DFT results

Q: What does r2SCAN, at 0 K, by one route give for Ba₃SrHf₄O₁₂ (space group I4/mmm, No. 139)?
A: The spontaneous polarization is 0 μC/cm².